Task: estimate the r2SCAN+D3(BJ) result for a free-standing 2D crystal of ordered SnS₀.₅Se₁.₅ [No. 11] (3-layer slab).
Answer: average nearest-neighbor distance ⟨d_NN⟩ 2.648 Å, out-of-plane distance between the outermost atoms 15.58 Å and average layer spacing d_avg 6.197 Å

Task: estimate the PET-MAD-S 1.6 (machine-learned potential) result for Zr_Sc in Hf₅Sc [No. 189] (1 in every 6 substituted).
Answer: ΔE_sub 0.04 eV

Task: estimate the GGA-PBEsol result for a (001)-oriented surface of TiSi2-type titanium digermanide (11.0 Å thick film) (remark: doubtful: it includes the strain energy of another functional's geometry).
Answer: surface energy 1.78 J/m2

Q: What does GGA-PBE give for Ti_V in InVB₂O₆ [No. 148] (1 in every 4 substituted)?
A: The a is 4.783 Å, the unit-cell parameter c is 15.26 Å, the average of the 6 shortest interatomic distances from the doping site is 2.023 Å and the change in average atomic volume is 0.602 %.

Task: estimate the GGA-PBEsol result for a (010)-oriented surface of CoFeB₂ [No. 26] (11.7 Å thick film).
Answer: surface energy 3.53 J/m2

Q: What does GGA-PBEsol give for N_C in ordered Ta₀.₅Nb₀.₅C [No. 166] (1 in every 14 substituted)?
A: The a is 3.141 Å, the unit-cell parameter c is 15.40 Å, the average of the 6 shortest interatomic distances from the doping site is 2.270 Å and the change in average atomic volume is -0.203 %.

Task: estimate the r²SCAN result for a (100)-oriented surface of NiCoIrSi₆ [No. 107] (3.9 Å thick film).
Answer: vacuum work function 4.66 eV

Q: What does GGA-PBEsol give for a (100)-oriented surface of ordered Mg₀.₅Zn₀.₅O [No. 31] (4.9 Å thick film)?
A: The ionization potential is 5.69 eV.